zincblende cadmium telluride, vacant Te site adjacent to a vacant Cd site (Va_Te–Va_Cd), ground-state structure at each charge state q by DFT (r2SCAN) (remark: one charge would lose its carrier to a band; not checked against measurements) -> E(2+/0) - E_VBM -0.20 eV, pressure coefficient of ε(+2/0) − EV -91 meV/GPa, d(EC − ET)/dp, +2/0 level 170 meV/GPa
gaseous CoF(iPr-amd), name: (N,N'-diisopropylacetamidinato)fluorocobalt by binary-encounter-Bethe (BEB) theory on Hartree-Fock orbitals with an ωB97M-V threshold (remark: not checked against measurements; its ionization threshold is unsure) -> total electron impact ionisation cross-section at 8 eV 0.00962 Å², total electron impact ionisation cross-section at 10 eV 0.248 Å², total electron impact ionisation cross-section at 12 eV 0.648 Å², total electron impact ionisation cross-section at 15 eV 2.17 Å², total electron impact ionisation cross-section at 20 eV 7.24 Å², total electron impact ionisation cross-section at 30 eV 15.7 Å²
clean Mo(110) surface, band of the W-F stretch of F bonded to W (one mode per cell) at the reacting site before the step WF5* → WF4* + F* (earlier: WF6 dissociates at its bond to F), in-plane cell area of 1.1 nm² by r2SCAN+rVV10 (remark: such values missed their lab check in r2SCAN+rVV10) -> harmonic frequency ω 620 cm⁻¹
reaction Al(CH3)2ClI* → Al(CH3)ClI* + CH3* on Al/Cu-terminated η2-CuAl(001) (axes b < c < a) by harmonic transition-state theory on rev-vdW-DF2 (remark: this method missed its lab check on barriers) -> log10 k_fwd (s⁻¹) at 200 °C 2.4, log10 k_fwd (s⁻¹) at 300 °C 4.1, log10 k_fwd (s⁻¹) at 400 °C 5.2, log₁₀(k_−1/s⁻¹), reverse step, per site with θ = 1 for each reacting adsorbate, T = 300 °C -0.8
disilicon dinitride oxide, recoiling N atom, sinoite-type, a > b > c, coordinated by 3 Si, 200-atom cell, T = 0 K, initial velocity ~3° from directly away from one bonded atom, 60° from a bond vector toward a neighbor, 14° to c, aimed to miss the N atom 2.5 Å ahead by 1.1 Å, one run at a recoil energy of 15.7 eV by RPBE on r2SCAN geometries (remark: not checked against measurements) -> highest potential energy of any trajectory frame, referenced to the ideal crystal 11.57 eV
the reaction CoCl2* → CoCl* + Cl* on Si-terminated CoSi2(111) precovered with 9.0 Cl per nm², 1.12 nm² cell by r2SCAN+rVV10//rev-vdW-DF2 (remark: the same calculation in rev-vdW-DF2 missed its lab check on clean surfaces' barriers; the surface itself rearranges; the layer rearranges into a higher form than its reference, and a lower one may exist; an adsorbed state may be short-lived; the saddle has no imaginary mode on a rigid slab; may include a further rebuilding of the surface; the saddle is mainly another motion than the bond's breaking; the reactant is unbound in this method, so this means little) -> energy barrier for the surface reaction from the adsorbed initial state 0.17 eV
the reaction IrCl(CO)3* → Ir(CO)3* + Cl* on Al/Ir-terminated IrAl(110) precovered with 5.9 Cl per nm², 1.02 nm² cell by harmonic transition-state theory on r2SCAN+rVV10//rev-vdW-DF2 (remark: the same calculation in rev-vdW-DF2 missed its lab check on clean surfaces' barriers; the layer rearranges into a higher form than its reference, and a lower one may exist; an adsorbed state may be short-lived; the barrier may be far too high, as the top wasn't joined to the reactant; no saddle, as the path falls straight to the products; may be too fast, as any rise to the separated fragments isn't counted) -> log10 k_fwd (s⁻¹) at 200 °C 7.5, log10 k_fwd (s⁻¹) at 300 °C 8.5, log10 k_fwd (s⁻¹) at 400 °C 9.2
zincblende gallium(III) arsenide [#216], Pt-for-Ga substitution (Pt_Ga), charge -2, spin 1/2, about Cs symmetry, nucleus: Ga with 4 As at 2.42 to 2.47 Å, 3.89 Å from the atom with the most spin by DD-PBE0 on HSE06 geometries (remark: the isotropic part lacks core polarization) -> ⁶⁹Ga isotropic hyperfine coupling 110 MHz, Ga-69 dipolar hyperfine constant A_dip (A∥ = A_iso + 2A_dip) 4.08 MHz
added Pt atom in a-Ni50Zr50, largest-void insertion with ionic relaxation, mean of the per-site values by DFT (r2SCAN) (remark: not checked against measurements; a learned potential made the glass) -> heat of solution relative to bulk Pt -1.63 eV, solution energy at the easiest hop's saddle against bulk Pt -0.59 eV
gaseous Si(iPr)4, name: tetraisopropylsilane by G0W0@ωB97X-D3(BJ)//ωB97X-D3(BJ) (remark: not checked against measurements) -> BE of occupied level 16 (levels counted from the highest, degeneracies grouped) 22.1 eV, BE of occupied level 17 (levels counted from the highest, degeneracies grouped) 24.4 eV, BE of occupied level 18 (levels counted from the highest, degeneracies grouped) 24.9 eV
WCl6 adsorbed on bare monoclinic HfO2(-111), coverage 0.76 per nm², intact by HSE06-D3//r2SCAN+rVV10 (remark: not checked against measurements; at best metastable, as a reacted form is lower in r2SCAN+rVV10; a bond of the surface opens) -> adsorption energy (negative if bound) -2.12 eV
gaseous WOCl4(thf)⁻, doublet, anion of: tetrachlorooxo(tetrahydrofuran)tungsten by ωB97X-D3(BJ) -> ZPVE 3.491 eV
Mg solute at the (11-24)[1-100] symmetrical tilt grain boundary in hcp Ru, solute swapped for a Ru atom 1.2 Å from the plane of the boundary, one per 0.65 nm² of boundary area by DFT (r2SCAN) (remark: this method missed its lab check) -> dopant or impurity segregation energy, bulk Ru substitutional site as zero (negative if trapped) -0.33 eV
sp²-bonded amorphous BN, reaction B-N + H2S → B-SH + H-N of one molecule with one B-N bond, representative scissile bond of 1.46 Å, attacked B center 3-fold coordinated by N, departing N 3-fold by B, angled 121° and 129° from that bond by transition-state theory on r2SCAN+rVV10 (remark: not checked against measurements; the glass is a bond-switching model; no tunnelling or back reaction) -> log10 prefactor (s⁻¹, incl. ZPE term, 900 °C) 12.1
thermal ALD of ZrSi2 on Si-terminated ZrSi2(021) (axes c < a < b) from Zr(CH3)2Cp2, then SiH4, doses: 10 Pa for 2 s then 100 Pa for 10 s, with 5 s purges by a mean-field microkinetic model on optB88-vdW//rev-vdW-DF2 (worse than guessing on published processes) (remark: this model missed its lab check; the model has no sink for the precursor's carbon, so any that stays limits growth; no growth of ZrSi2, with solid SiC favoured; that may be false, as this functional puts deposition too far uphill) -> net number of Si atoms deposited per unit area per cycle at 400 °C 0.010 atoms/nm², net number of Zr atoms deposited per unit area per cycle at 400 °C 0.0052 atoms/nm²
amorphous Ga-Zn oxide (Ga:Zn = 1:2), O atom (neighbours Ga at 1.82 Å (which has 4 O), Ga at 1.84 Å (4 O), Zn at 1.96 Å (3 O); 2.49 Å from the defect) at an O vacancy with one H 2.9 Å away (charge 0; as H on metal; the missing O was bonded to 1 Ga and 3 Zn; the metals nearest to the vacant site are Zn at 1.7 Å, Zn at 1.9 Å, Ga at 3.4 Å, Zn at 3.4 Å and Ga at 3.6 Å) by LAK on r2SCAN geometries (remark: a learned potential made the glass; this form is never the stable one in HSE06) -> local s spin magnetization inside the PAW sphere 0.005 electrons, p spin population ρp inside the atom's PAW sphere 0.030 electrons
amorphous SiO2 of ordinary density, built by bond switching, one NO molecule by PBE0-D3(BJ) on r2SCAN+rVV10 geometries (remark: not checked against measurements; the glass is a bond-switching model; the search can miss sites where the gas takes an electron or reacts) -> dissolution energy at the most favourable site (referenced to the free gas, negative for binding, 5-cell median) -0.27 eV
F-passivated 2×1 Si(100) surface with each dimer atom capped by a single F, one impact of a neutral 50 eV Ar atom, normal incidence, aimed 0.1 Å from the highest Si atom, on a line passing 0.59 Å from an F 1.5 Å above the top and 0.10 Å from an Si at the top, slab at 0 K, depths below the host's highest atom, negative above it by r2SCAN molecular dynamics (remark: one trajectory, not a mean) -> kinetic energy (KE) of the substrate atoms at a simulation time of 245.9 fs 11.80 eV, kinetic energy (KE) of the substrate atoms at a simulation time of 453.7 fs 10.62 eV
reorganized amorphous Si3N4 network with fluorine and NH present, one impact of a neutral 50 eV Ar atom, 30° off-normal incidence, trajectory 0.63 Å from N 1.0 Å beneath the top and 1.27 Å from H 0.8 Å beneath the top, 0 K substrate, depths referenced to the uppermost host atom, positive downward, negative above it by r2SCAN molecular dynamics (remark: one trajectory, not a mean; a learned potential made the glass) -> projectile KE after 0.8 fs 50.00 eV, projectile KE after 5 fs 49.93 eV, projectile KE after 9.2 fs 49.68 eV, projectile KE after 13.4 fs 49.07 eV, projectile KE after 17.7 fs 46.51 eV, projectile KE after 22.2 fs 36.03 eV
aqueous conversion of [Ce(C5HF6O2)(H2O)6]²⁺ (square antiprismatic, doublet, ligand bound by 2 carbonyl O) to [Ce(C5HF6O2)(H2O)5]²⁺ (pentagonal bipyramidal, doublet, ligand bound by 2 carbonyl O), balanced by liquid water; ligand, in any protonation state: hexafluoroacetylacetonate by LC-ωPBE-D3(BJ)/SMD//B3LYP-D4 with no outer waters (remark: not checked against measurements) -> ΔG⦵ at 25 °C 8.0 kJ/mol
Ni segregated to a substitutional site at the Σ5 (210)[001] STGB in fcc Cu, Ni boundary coverage Γ = 1/(0.14 nm²), extension normal to the boundary at 0 K with the in-plane lattice clamped, bicrystal with 30 sites, least width 3.6 Å and 12 Å between adjacent boundaries by RPBE (remark: not checked against measurements; the boundary hardly binds this guest, so it's unlikely to reach this coverage; too small to tell from the scatter between runs) -> gain in theoretical tensile strength over the clean boundary (negative if weakened) -2.8 %
isolated Al adatom at an Zn-alloyed B-type step edge on Al(111) (Zn in alternate edge sites) by transition-state theory on r2SCAN+rVV10 (remark: this method missed its lab check on barriers; the adatom is metastable, as it's lower once it enters or rearranges the surface; the added element's arrangement is assumed; only a scale, as the barrier is under 3 kT) -> rate constant k(250 °C) per path for terrace hops 2.7e+11 s⁻¹, rate constant k(400 °C) per path for terrace hops 4.7e+11 s⁻¹
AlN in the flat-layer P6_3/mmc-type hexagonal structure (planarity imposed), with Mg on 16.7% and Hf on 16.7% of cation sites, wz (0001) in-plane lattice, ε∥ = -2%, 1 SQS, Al32Mg8Hf8N48 by DFT (r2SCAN) (remark: not checked against measurements) -> ΔE relative to the wurtzite film 406.8 meV per formula unit
OH-terminated α-Al2O3(0001) with a bridging-OH coverage of 15.3 per nm², reaction O-AlBr2* + H2O → O-AlBr(OH)* + HBr (co-reactant's ligand exchange; following O-H* + AlBr3 → O-AlBr2* + HBr; the grafted Al is bonded to one O and two OH of the surface), A = 1.37 nm² per surface cell by RPBE//r2SCAN+rVV10 (remark: not checked against measurements) -> E_ads before reaction (negative = bound) -0.25 eV
amorphous Ta2O5 surface bearing 4.7 OH per square nanometer, etch step *Ta + *OH + HI(g) → *Ta-I + H2O(g) (HI turning OH into H2O), site Ta initially bonded to O at 1.86, 1.90, 1.93, 1.97, 2.16 and 2.17 Å, 1.27 nm² cell by r2SCAN+rVV10 (remark: one patch of a glass that a learned potential made; the surface is metastable, as it has a lower form) -> calculated band gap of the thin slab before the reaction step, including surface states 3.73 eV, calculated E_LUMO − E_HOMO of the reacted thin slab (surface states counted, any gas product removed) 3.17 eV
Si(CH3)(OH)2-OSiH3 cluster (model of a low-k organosilicate) at the intermediate of aqueous Si-O bond cleavage by the OH⁻ anion, 6 further explicit waters, etchant at 1 mol/L, associative path; at this point: adduct by ωB97M-V/SMD//B3LYP-D4 -> Wiberg bond index (WBI) for the Si-O bond to the departing group 0.47, intrinsic atomic orbital partial charge on the central silicon atom 1.76 e, q_IAO(leaving O) -1.02 e
reaction Al(CH3)(Cp)* → Al(CH3)* + (Cp)* on Al-terminated D023-ZrAl3(110) by harmonic transition-state theory on rev-vdW-DF2 (remark: this method missed its lab check on barriers; no saddle, as the path falls straight to the products) -> log₁₀(k_−1/s⁻¹), reverse step, per site with θ = 1 for each reacting adsorbate, T = 300 °C 10.1
ferroelectric LN [#161], Ag-for-Nb substitution (Ag_Nb) by DD-RSH-CAM (remark: less sure for a partly filled d or f shell) -> E(4+/3+) - E_VBM 2.00 eV, E_CBM - E(4+/3+) 4.20 eV, E(3+/+) - E_VBM 2.24 eV, E_CBM - E(3+/+) 3.95 eV, E(+/2−) - E_VBM 2.40 eV, E_CBM - E(+/2−) 3.79 eV
Se (one atom) on suspended Stone-Wales-defective graphene, TS geometry for crossing the membrane by r2SCAN+rVV10 (remark: bonds of the sheet break open; the atom heals the defect) -> distance from the centre plane of the sheet 0.20 Å, Bader charge q on the Se atom 0.65 e, m_Se within the PAW augmentation sphere 0.00 μ_B, shortest guest–sheet Se–C distance 1.78 Å, maximum displacement of the membrane atoms 3.07 Å, ΔE_def of the membrane 8.81 eV
isolated Mn adatom at the A-type step (square microfacet) of Ag(111) by r2SCAN+rVV10 (remark: this method missed its lab check on metal adatoms; the adatom is metastable, as it's lower once it enters or rearranges the surface) -> ΔE_ads at the bottom of the step, from the free atom (negative for exothermic adsorption) -2.749 eV
ordered Hf0.5Zr0.5O2 [#7], N-for-O substitution adjacent to a La-for-Hf substitution (N_O–La_Hf), polar orthorhombic phase, alternating Hf/Zr (001) layers, charge state +2, O site coordinated by 2 Hf (2.12–2.24 Å) and 2 Zr (2.15–2.26 Å) by DFT (r2SCAN) -> net Bader charge of one oxygen atom located 2.8 Å from the centre of the defect -1.37 e, net Bader charge of one oxygen atom located 2.9 Å from the centre of the defect -1.34 e, mean Bader charge on 3 O atoms at 3.0 Å from the defect centre -1.33 e, net Bader charge of one zirconium atom located 3.2 Å from the centre of the defect 2.64 e, net Bader charge of one oxygen atom located 3.4 Å from the centre of the defect -1.30 e, net Bader charge of one oxygen atom located 3.5 Å from the centre of the defect -1.28 e
single layer SnSiTe2 of SnS type (upper: Si and Te, lower: Sn and Te), displacement rotated to the zigzag direction, cell fixed to the polar phase by DFT-LDA (remark: not checked against measurements) -> energy relative to the polar phase 33.18 meV per 4-atom cell